Calculated properties

formula & case & functional & remark & quadrupole coupling C_Q of ¹¹⁵In [MHz] & field-gradient asymmetry η \\
\hline
low-density a-InGaZnO$_4$ model with ρ = 5.53 g·cm⁻³ & In atom (bonded to 4 O; 3.59 Å from the defect) at interstitial H (charge -1; as H on metal; nearest metals In at 1.8 Å, In at 2.3 Å, Ga at 3.2 Å, Zn at 3.5 Å and Ga at 3.5 Å) & DFT-r2SCAN & such values missed their lab check, which had only other elements; a learned potential made the glass; usually not the lowest form at this charge & 174 & 0.38 \\